With HSE06 hybrid DFT, we obtain for the complex formed by an aluminum substitutional on silicon and silicon on the hafnium site in hafnon (HfSiO$_4$) (most stable geometry for each charge state) (remark: the supercell may bias an open shell's anisotropy; not checked against measurements) an ε(-1/-2) − E$_{VBM}$ at ΔV/V = -1.5% (hydrostatic) of 5.817 eV, an ε(-1/-2) − E$_{VBM}$ at ΔV/V = +1.5% (hydrostatic) of 5.312 eV, a defect level E(-1/-2) − E$_v$, (001) biaxial strain of -2% of 6.296 eV, a defect level E(-1/-2) − E$_v$, (001) biaxial strain of +2% of 4.840 eV, a (-1/-2) charge transition level above the VBM at -1% strain under uniaxial stress along [100], most favorable defect orientation of 5.731 eV and a (-1/-2) charge transition level above the VBM at +1% strain under uniaxial stress along [100], most favorable defect orientation of 5.413 eV.
Calculations on the gas-phase dissociative electron attachment e⁻ + ScCp2(SiH3) → ScCp2⁻ + SiH3 with ωB97M-V//ωB97X-D3(BJ) (remark: not checked against measurements; a ground state's spin is unsure) yield an E$_{th}$ (thermochemical, 0 K) of 2.61 eV.
With r2SCAN+rVV10 on rev-vdW-DF2 geometries, we obtain for an ordered monolayer of the alcohol C10H5F17O (R-OH → RO* + ½ H2, R = 1H,1H,2H,2H-perfluorodecyl) on clean Au(111) (remark: this kind of calculation missed its lab check; without the herringbone reconstruction) a grafting density giving the lowest per-molecule energy (of 2.29, 2.75 and 3.43) of 2.75 molecules/nm².
With r2SCAN meta-GGA, we obtain for an O vacancy with one H 2.8 Å away (charge 0; as H on metal; the missing O was bonded to 2 In, 1 Ga and 1 Zn; the metals nearest to the vacant site are In at 1.2 Å, Zn at 1.9 Å, Ga at 2.5 Å, In at 3.2 Å and Zn at 3.4 Å) in a-InGaZnO (In:Ga:Zn = 1:3:6) (remark: not checked against measurements; a learned potential made the glass; it may ionize in a larger cell; this form is never the stable one in HSE06) a standard deviation σ of the entire In, Ga and H hyperfine pattern in ESR of 425.0 mT, an RMS field spread σ$_B$ of the whole In, Ga and H EPR hyperfine pattern about its center of gravity (largest single-nucleus contribution excluded) of 19.5 mT and a spin delocalization (participation ratio, fraction of the ~150-atom cell) of 0.059.
With DD-PBE0 on HSE06 geometries, we obtain for the complex formed by a manganese substitutional on gallium and a fluorine interstitial in alpha-GaN (charge +1, spin 1, about Cs symmetry, nucleus: Ga with 4 N at 1.93 to 2.01 Å, 3.24 Å from the atom with the most spin, mean of 2 alike) (remark: may be spin-contaminated; the isotropic part lacks core polarization) a Fermi contact term for ⁶⁹Ga of 27.6 MHz and an axial hyperfine coupling constant b of ⁶⁹Ga (with A∥ = a + 2b) of 1.92 MHz.
Calculations on the complex formed by an indium substitutional on tin and an indium substitutional on tin in rutile SnO$_2$ (charge 0, spin 1, about Cs symmetry, nucleus: O with 1 Sn at 2.13 Å and 2 In at 2.23 to 2.25 Å, with the most spin) with r2SCAN on HSE06 geometries (remark: in a test radical the isotropic part was over 25% off the all-electron value) yield an a$_{iso}$(¹⁷O) of -47.0 MHz and an axial component of the ¹⁷O hyperfine tensor, (A∥ − A$_{iso}$)/2 of -59.3 MHz.
Calculations on the reaction Ir(C2H4)2(Cp)* → Ir(C2H4)2* + (Cp)* on Ir(111) precovered with 1.9 (Cp) per nm² (1.61 nm² cell) with rev-vdW-DF2 (remark: this method missed its lab check on clean surfaces' barriers; the layer has a lower arrangement that the search missed; the path may rise further; only an estimate, as no saddle converged) yield an activation energy from the adsorbed reactant of 1.02 eV.
Calculations on N$_2$O* → NO* + N* on ethylbenzene-precovered Mo(110) (1.7 molecules/nm²) (1.75 nm² cell, PhEt: ethylbenzene) with r2SCAN+rVV10//rev-vdW-DF2 (remark: the same calculation in rev-vdW-DF2 missed its lab check on clean surfaces' barriers; the search may have missed a lower arrangement of the layer) yield an E$_{TS}$ − E(separately adsorbed products) of 2.90 eV and an apparent activation barrier, referenced to the gas-phase reactant of -2.68 eV.
Calculations on a Zn atom (neighbours O at 1.93, 1.99 and 2.00 Å; H at 1.70 Å; nearest metal Zn at 2.80 Å; 1.7 Å from the defect) at an O vacancy holding one H (charge 0; as H on metal; the missing O was bonded to 1 Ga and 2 Zn; nearest metals Zn at 1.6 Å, Ga at 1.9 Å, Zn at 1.9 Å, Ga at 3.3 Å and Ga at 3.4 Å) in amorphous Ga-Zn oxide (Ga:Zn = 1:1) with LAK on r2SCAN geometries (remark: not checked against measurements; a learned potential made the glass; the isotropic part lacks core polarization; this form is never the stable one in HSE06) yield an A$_{iso}$(⁶⁷Zn) of 45.9 MHz, a ⁶⁷Zn hyperfine principal value (smallest in magnitude) of 42.6 MHz, an intermediate-magnitude principal value of the ⁶⁷Zn hyperfine tensor of 43.2 MHz and a zinc-67 principal hyperfine parameter A of largest magnitude of 52.0 MHz.
Calculations on La/Ta-codoped HfO$_2$ in the antipolar Pbca phase, 6.25 cation% La and 6.25 cation% Ta (epitaxially strained to the (001) plane of the polar phase at -2% biaxial strain, in its own lowest-energy orientation, single Hf$_{28}$La$_2$Ta$_2$O$_{64}$ SQS) with DFT (PBEsol) (remark: not checked against measurements) yield a total energy difference with respect to the Pca2_1 ferroelectric film of -43.6 meV per formula unit.
With r2SCAN ΔSCF on r2SCAN+rVV10 geometries, we obtain for a Cl atom (bonded to 3 Rh of the surface; one of 2 alike) of reacted WOCl4 (split into Cl2OW (on Rh) and 2 × Cl (on Rh)) on clean Rh(111) (adsorbed at an areal density of 1.01/nm²) (remark: not checked against measurements; other products may be lower) a BE(Cl 2p3/2) + Φ(adsorbate-free surface) − BE(Cl 2p3/2, Cl bonded to W in WOCl$_4$ gas) of -2.31 eV, a Cl 2p3/2 BE shift, initial-state part (adsorbate-free surface WF added, reference: Cl bonded to W in gas-phase WOCl$_4$) of 0.56 eV and a Cl 2p3/2 BE shift due to final-state effects, referenced to Cl bound to W in WOCl$_4$ vapor (WF of the adsorbate-free surface added to the BE) of -2.87 eV.
With harmonic transition-state theory on RPBE//rev-vdW-DF2, we obtain for the reaction Si2Cl6* → 2 SiCl3* on Si-terminated IrSi(011) (axes b < a < c) precovered with 2.5 CH2CHCH2 per nm² (cell cross-section 1.57 nm^2) (remark: the barrier may be too high, as the path starts above the reactants' lowest state; the barrier may be too low, as DFT didn't follow the whole path; may be too fast, as any rise to the separated fragments isn't counted) a log10 of the reactive sticking coefficient at 300 °C, neglecting site blocking by the layer of -34.6.
With LAK on r2SCAN geometries, we obtain for an O atom (bonded to 3 In and 1 Zn; 2.71 Å from the defect) at an O vacancy holding two H (charge +2; as one H on metal and a hydroxyl; the missing O was bonded to 4 In; nearest metals In at 1.9 Å, In at 2.0 Å, In at 2.4 Å, In at 2.6 Å and In at 3.3 Å) in In-Zn-O in the amorphous phase (In:Zn at. ratio 2:1) (remark: such values missed their lab check; a learned potential made the glass; includes a lasting rearrangement of the glass) an electric quadrupole coupling constant C_Q of the O-17 nucleus of 1.51 MHz.
Calculations on the complex formed by a scandium substitutional on hafnium and an oxygen vacancy in monoclinic HfO$_2$ (3-coordinate O site, mean O–Hf bond length 2.08 Å, spin-only moments 0 μB (charge +1) and 1 μB (charge 0), charge 0 in a higher-lying local minimum) with HSE06 + one-dimensional multiphonon theory (remark: from an extrapolated curve; near or past the s-wave limit, so it only shows fast capture; such values missed their lab check badly, and real capture can be far faster) yield a σ$_n$(T = 300 K) for direct multiphonon capture of an electron at a defect of charge +1 of 2.2e-14 cm², a σ$_n$(T = 150 K) for direct multiphonon capture of an electron at a defect of charge +1 of 3.5e-14 cm², a σ$_n$(T = 450 K) for direct multiphonon capture of an electron at a defect of charge +1 of 1.6e-14 cm², a direct multiphonon rate coefficient for electron capture at T = 300 K into the defect with initial charge q = +1 of 2e-07 cm³/s and an E$_σ$ for electron capture near 300 K, initial charge state q = +1 of -0.02 eV.
Calculations on Cu in place of Co at the Σ3 (112)[1$\bar{1}$0] symmetric tilt boundary of CaF2-structure CoSi$_2$ (areal solute density 1/1.04 nm⁻²) with RPBE (remark: not checked against measurements) yield a segregation energy at the most stable site, relative to a substitutional site in bulk CoSi$_2$ (negative = favorable segregation) of -0.22 eV.
With r2SCAN with HSE06 band edges, we obtain for a phosphorus substitutional on selenium in MgZn$_3$Se$_4$ (P$\bar{4}$3m) (ordered alloy) (remark: a charge may not be stable; may be too deep; the host's gap may be too narrow; this method missed its lab check) an E(+2/+1) - E$_{VBM}$ of 0.01 eV and an E$_{CBM}$ - E(+2/+1) of 2.62 eV.
Calculations on scission of surface-bound CH$_3$N(C)CHCO into surface-bound CH$_3$N(C)CH and CO on Co(0001) with harmonic transition-state theory on rev-vdW-DF2 (remark: this method missed its lab check on barriers) yield a log10(k$_f$/s⁻¹) at 200 °C of 6.6, a log10(k$_f$/s⁻¹) at 300 °C of 7.7, a log10(k$_f$/s⁻¹) at 400 °C of 8.5 and a log10 of the reverse rate constant in s⁻¹ at 300 °C, per site at unit coverages of 5.0.
With harmonic transition-state theory on RPBE//rev-vdW-DF2, we obtain for the reaction NiCl2* + SiCl3* → NiCl* + SiCl4* on Ni/Si-terminated NiSi(010) (axes b < a < c) a log10 of the forward rate constant in site⁻¹ s⁻¹ at 200 °C and unit coverages of 4.5, a log10 of the forward rate constant in site⁻¹ s⁻¹ at 300 °C and unit coverages of 5.9, a log10 of the forward rate constant in site⁻¹ s⁻¹ at 400 °C and unit coverages of 6.9 and a log10 of the reverse rate constant in s⁻¹ at 300 °C, per site at unit coverages of 8.5.
Calculations on an O atom (bonded to 3 In and 1 Zn; 2.87 Å from the defect) at an O vacancy (charge +2; the missing O was bonded to 2 In, 1 Ga and 1 Zn; nearest metals Zn at 2.3 Å, In at 2.5 Å, In at 2.7 Å, Ga at 2.9 Å and In at 3.1 Å) in amorphous In-Ga-Zn oxide (In:Ga:Zn = 3:1:1) with r2SCAN meta-GGA (remark: not checked against measurements; a learned potential made the glass; without the cell's charged background, about 0.2 eV higher per unit of positive charge; with the core hole its sign may differ) yield an initial-state O 1s core-level binding energy shift relative to the O average in the defect-free film of 0.28 eV and a change in the atom's initial-state O 1s binding energy on introducing the defect of 0.17 eV.
With r2SCAN+rVV10, we obtain for initially bare W(110), after adsorbing 3.5 S per nm² (0.85 nm² cell) (remark: from a provisional projection) a S-W ICOHP (avg.), added S attached to 4 W of -2.70 eV and a mean sulfur–tungsten bond order (ICOBI) for added sulfur bound to 4 W of 0.43.
Calculations on the complex formed by a gallium substitutional on germanium and an oxygen vacancy in argutite (GeO$_2$) (most stable geometry for each charge state) with HSE06 hybrid DFT (remark: not checked against measurements) yield a minimum eigenvalue of the elastic dipole tensor P(q = -1), electron chemical potential at the VBM (positive for a defect that expands the host) of -0.1 eV, a middle of the three eigenvalues of the elastic dipole P, charge state q = -1, Fermi level pinned at the VBM, P > 0 for expansion of 5.2 eV and a highest principal component of the elastic dipole tensor, P$_{max}$ (charge state -1, Fermi level at the valence band maximum, positive for expansion of the host) of 9.4 eV.
Calculations on zinc blende GaN co-doped with 25% Mg and 8.33% W on the cation sites (unstressed, disorder represented by a single Ga$_{32}$Mg$_{12}$W$_4$N$_{48}$ quasirandom cell) with r2SCAN+rVV10 yield an effective CN of Ga of 3.8, an average bond distance of Ga to its bonded neighbors of 1.947 Å, an effective CN of Mg of 3.8, an average bond distance of Mg to its bonded neighbors of 2.047 Å, an effective CN of W of 4.0 and an average bond distance of W to its bonded neighbors of 1.871 Å.
Calculations on the elementary step SiF$_2$I$_2$* → SiF$_2$I* + I* on the Si-terminated ZrSi$_2$(021) surface, axes c < a < b with harmonic transition-state theory on RPBE//rev-vdW-DF2 (remark: the saddle has no imaginary mode on a rigid slab; the saddle is mainly another motion than the bond's breaking) yield a log10 of the reverse rate constant in s⁻¹ at 300 °C, per site at unit coverages of -1.8 and a base-10 logarithm of the reactive sticking coefficient at 300 °C of -8.9.
Calculations on vacancy-mediated migration of germanium in NbB$_2$ (P6/mmm) (substituting for Nb, as a complex with a vacant Nb site) with r2SCAN meta-GGA (remark: this method missed its lab check; the ideal crystal is unstable in this method; an upper bound) yield an activation energy of diffusion at a fixed vacancy concentration of 3.99 eV.